DFT results

| Compound | Symmetry | System | Method | Remark | Result |
|---|---|---|---|---|---|
| the gas-phase dissociative ionization e⁻ + SOF4 → SF4 + O⁺ + 2 e⁻ | - | - | B2GP-PLYP-D3(BJ)//ωB97X-D3(BJ) | not checked against measurements | thermochemical threshold energy at 0 K 17.21 eV |
| CH3OH_ads on ruthenium (10-11) | - | - | detailed balance with unit sticking on rev-vdW-DF2 | this method missed its lab check on binding energies | log10 of the desorption rate constant in s⁻¹ (200 °C) 7.9; log10 of the desorption rate constant in s⁻¹ (300 °C) 9.2; log10 of the desorption rate constant in s⁻¹ (400 °C) 10.2 |
| a-HfO2 slab with 6.7 surface OH per nm² | - | reaction PhSH → SPh* + H* (by S-H scission; PhSH = benzenethiol), in-plane cell area 1.19 nm² | HSE06-D3(BJ)//r2SCAN+rVV10 | r2SCAN+rVV10 missed its lab check on barriers; one patch of a glass that a learned potential made | activation barrier (from the adsorbed state) 0.09 eV; transition-state energy (relative to the separated reactants) -1.17 eV |
| a-In-Ga-O (cation ratio In:Ga = 1:1) | - | O atom (bonded to 1 In and 2 Ga; 2.78 Å from the defect) at an O vacancy holding two H (charge 0; as two H on metals; the missing O was bonded to 2 In and 1 Ga; nearest metals Ga at 1.9 Å, In at 2.1 Å, In at 2.2 Å, Ga at 3.6 Å and In at 3.7 Å) | r2SCAN meta-GGA | not checked against measurements; a learned potential made the glass; with the core hole its sign may differ | initial-state O 1s binding-energy shift (relative to its element's mean in the defect-free film) 0.14 eV; initial-state O 1s binding-energy shift (relative to the same atom without the defect) -0.11 eV |
| ScF3(100) at its fivefold site | - | reaction Sc* + F* + Al(CH3)3(g) → Sc(CH3)* + AlF(CH3)2(g) at a top Sc atom (originally bonded to 5 F), 1.62 nm² cell | RPBE//r2SCAN+rVV10 | not checked against measurements; a state may be metastable | reaction energy of the ligand's uptake 1.34 eV |
| NiSi | Pnma | interstitial Si, having pushed one Ni off its site | r2SCAN meta-GGA | - | relaxation volume (192-site supercell) 18.7 Å³; distance from the defect atom to the nearest Ni atom 2.18 Å; Bader charge of the Si defect atom 0.24 e |
| gaseous tetrakis(tert-butoxo)tin (Sn(OtBu)4) | - | Sn atom (bonded to 4 O), isolated molecule | RPBE ΔSCF on r2SCAN+rVV10 geometries | its calibration, in a metal, may not carry over | core-level Sn 3d5/2 binding energy (from the vacuum level, calibrated to one measured line) 491.95 eV |
| L11 PtCu | R-3m | - | r2SCAN + Boltzmann transport | this method missed its lab check | phonon-limited resistivity at 373 K (along a) 3.70 μΩ cm; phonon-limited resistivity at 373 K (along c) 5.98 μΩ cm; phonon-limited resistivity at 373 K (averaged over directions) 4.24 μΩ cm |
| rhombohedral ZnInGaO4 | R3m, #160 | Bi at the Zn position | DD-RSH-CAM | - | zero phonon line (hole capture at charge +1) 2.26 eV; relaxation energy (hole capture at charge +1) 0.89 eV; mean phonon energy (hole capture at charge +1) 61 meV; lower bound on the Huang Rhys factor (hole capture at charge +1) 14.5; classical barrier to nonradiative capture (hole capture at charge +1) 0.52 eV; emission peak if radiative (hole capture at charge +1) 1.36 eV |
| normal-density SiO2 continuous random network generated by bond switching | - | one NH3 molecule, closest guest–host pair H···O at 2.33 Å, in one cell's bottleneck, bounded by a ring of 9 Si plus 9 O and centred 2.46 Å from the nearest atom of the glass without the guest | PBE0-D3(BJ) on r2SCAN+rVV10 geometries | not checked against measurements; the glass is a bond-switching model | barrier to permeation (highest point of the easiest path through the glass, relative to the free gas) 0.11 eV; barrier to diffusion (highest point of the easiest path through the glass, relative to the lowest site) 0.76 eV |
| Si(001)-(2×1):H | - | reaction Si3H8(g) + H* → Si2H5* + SiH4(g) (exchange with a surface group; the molecule's Si atom gives one of its own H atoms to the leaving group, and takes the surface's) at a surface Si atom, in-plane supercell area 2.36 nm² | transition-state theory on ωB97M-V//r2SCAN+rVV10 | not checked against measurements | log10 of the rate constant of crossing the barrier in s⁻¹ (from the adsorbed state, 800 °C) 5.1; log10 of the rate constant of crossing the barrier in s⁻¹ (from the adsorbed state, 1000 °C) 6.3 |
| O on S's site in free-standing monolayer 1T-SnS2 | - | - | r2SCAN+rVV10 with spin–orbit coupling | such values missed their lab check | transition level above valence band (+2/0) -0.44 eV; transition level below conduction band (+2/0) 2.40 eV; transition level relative to the vacuum level (+2/0) -7.55 eV |
| gas-phase reaction WO2Cl → WOCl + O | - | - | a collision-limit estimate on PBE0-D3(BJ) with Lindemann falloff | not checked against measurements | log10 of an upper bound on the rate constant in s⁻¹ (300 °C, in 100 Pa of N2) -45.9 |
| (Mg, Hf) co-doped layered hexagonal GaN with 4.17% Mg and 4.17% Hf on the cation sites, layers held flat | - | no applied stress, one SQS realization with cell contents Ga44Mg2Hf2N48 | r2SCAN+rVV10 | - | volume per cation site 22.46 Å³; c/a ratio 1.405 |
| cubic Ir | Fm-3m, #225 | freestanding 1.16 nm (100) film, 6-layer slab at 300 K, current in the [001] direction | PBEsol + non-self-consistent spin-orbit coupling on rescaled r2SCAN geometries | not checked against measurements | ballistic conductance per width 22.6 G₀/nm; ballistic conductance per cross-sectional area 1.52 ×10¹⁵ S/m²; ratio to the bulk's ballistic conductance per area 0.783; ratio to the bulk's conductivity (at the same constant relaxation time) 0.575 |
| gaseous WH2F⁻ | - | quintet, anion of: fluorodihydridotungsten | ωB97M-V//ωB97X-D3(BJ) | - | electronic energy of the triplet relative to the quintet 0.20 eV |